Calculated properties

Lu$_2$WO$_6$ (100) (P2/c) covered by SnO (001) (P4/nmm) by r2SCAN+rVV10 => W$_{sep}$ 0.577 J/m2, shortest distance across the interface 2.73 Å, interface dipole (ID) 0.289 eV
bilayer TaFeTe$_4$ by r2SCAN+rVV10 (remark: this method failed a lab check: work of separation) => work of separation W$_{sep}$ 0.362 J/m2
MoS$_2$/GeS bilayer by r2SCAN+rVV10 with HSE06 band edges (remark: this method failed a lab check: barrier for holes) => valence-band offset (GeS minus MoS$_2$) 0.677 eV
Nb3Pt on amorphous HfO2 by r2SCAN (remark: a learned potential made the glass; this method failed a lab check: effective work function on HfO₂) => effective metal work function 3.81 eV
junction between Ge$_{0.90625}$Sn$_{0.09375}$ and Zn$_{0.8125}$Cd$_{0.1875}$Se on Ge(110) by HSE06 + spin-orbit coupling (remark: this method failed a lab check: barrier for electrons) => conduction-band offset (Zn$_{0.8125}$Cd$_{0.1875}$Se minus Ge$_{0.90625}$Sn$_{0.09375}$) 0.0683 eV
LaAlO$_3$ (11$\bar{2}$0) (R$\bar{3}$c)/BaF$_2$ (110) (Fm$\bar{3}$m) by r2SCAN+rVV10 with HSE06 band edges => valence-band offset (LaAlO$_3$ minus BaF$_2$) 3.44 eV, conduction-band offset (LaAlO$_3$ minus BaF$_2$) -0.155 eV
Ga$_2$S$_3$ (010) (Cc) covered by Al (111) (Fm$\bar{3}$m) by r2SCAN+rVV10 (remark: this method failed a lab check: work of separation) => W$_{sep}$ 0.687 J/m2
Pd$_2$Si (0001) (P$\bar{6}$2m) covered by V$_3$Ge (111) (Pm$\bar{3}$n) by r2SCAN+rVV10 => W$_{sep}$ 4.61 J/m2, shortest distance across the interface 2.54 Å, contact potential difference V$_{CPD}$ -0.628 eV
film of Au (111) on Hf-terminated SrHfO$_3$ (010) by r2SCAN+rVV10 with HSE06 band edges => n-type Schottky barrier 3.33 eV
IrSc gate electrode on a-HfO$_2$ by r2SCAN with HSE06 band edges (remark: a learned potential made the glass; doubtful) => p-type Schottky barrier 4.22 eV
BaSnO$_3$ (100) (Pm$\bar{3}$m) covered by ThNiSn (100) (F$\bar{4}$3m) by r2SCAN+rVV10 => W$_{sep}$ 2.06 J/m2, shortest distance across the interface 1.93 Å, interface dipole (ID) 0.220 eV
Al$_2$O$_3$ (100) (C2/m) covered by GaP (110) (F$\bar{4}$3m) by r2SCAN+rVV10 => W$_{sep}$ 0.328 J/m2, shortest distance across the interface 2.94 Å, interface dipole (ID) -0.358 eV
junction between Al$_{0.1875}$Ga$_{0.8125}$N and Al$_{0.0625}$Ga$_{0.9375}$N on Al$_{0.1875}$Ga$_{0.8125}$N(0001) by HSE06 + spin-orbit coupling => conduction-band offset (Al$_{0.0625}$Ga$_{0.9375}$N minus Al$_{0.1875}$Ga$_{0.8125}$N) -0.135 eV, calculated band gap E$_g$ of Al$_{0.1875}$Ga$_{0.8125}$N 3.60 eV, calculated band gap E$_g$ of Al$_{0.0625}$Ga$_{0.9375}$N 3.37 eV
LaOF (100) (P4/nmm)/Cu$_2$O (110) (Pn$\bar{3}$m) by r2SCAN+rVV10 with HSE06 band edges => valence-band offset (LaOF minus Cu$_2$O) -2.11 eV, conduction-band offset (LaOF minus Cu$_2$O) 2.33 eV
Pm-3m SrTiO3(100) on R-3m NaHoS2(10-14) by r2SCAN+rVV10 with HSE06 band edges (remark: 4f levels left out) => valence-band offset (SrTiO$_3$ minus NaHoS$_2$) -1.81 eV, conduction-band offset (SrTiO$_3$ minus NaHoS$_2$) -1.59 eV
I-42d MgGeAs2(110) on P42/mnm GeO2(100) by r2SCAN+rVV10 => W$_{sep}$ 0.965 J/m2, shortest distance across the interface 1.90 Å, interface dipole (ID) -1.36 eV